DFT results

DFT-r2SCAN gives Pd7Ag (Fm-3m) a formation energy of -0.02 eV per atom.
DFT-r2SCAN predicts that tetragonal Al₂CaSiN₄ (#121) has a formation energy of -1.38 eV per atom.
r²SCAN+rVV10 gives orthorhombic Bi₄Ti₃Ca (#69) a formation energy of -0.49 eV per atom.
DFT-r2SCAN gives RbCu5Se3 (Pmma) a formation energy of -0.40 eV per atom.
DFT-r2SCAN gives orthorhombic Cu₃PSe₂S₂ (#31) a formation energy of -0.27 eV per atom.
DFT (LDA) predicts that orthorhombic Bi₂SnSr₂ (#36) has a formation energy of -0.69 eV per atom.
DFT-r2SCAN gives rhombohedral La₂CF (#166) a formation energy of -1.67 eV per atom.
DFT-HSE06 gives monoclinic ZrSrGeO₅ (#15) a formation energy of -2.85 eV per atom.
DFT-r2SCAN predicts that rhombohedral GdTlSe₂ (#166) has a formation energy of -1.58 eV per atom.
r²SCAN+U predicts that monoclinic Mn₃OF₅ (#12) has a formation energy of -2.75 eV per atom.
DFT-r2SCAN gives CaPbZr2O6 (Pmc21) a formation energy of -3.14 eV per atom.
DFT-r2SCAN gives cubic Sn₂NiLi (#225) a formation energy of -0.08 eV per atom.